formula, symmetry, theory, mean atomic volume [Å³/atom]
MnZnSe2, "P3m1, No. 156", PET-OMat-S (machine-learned potential), 24.8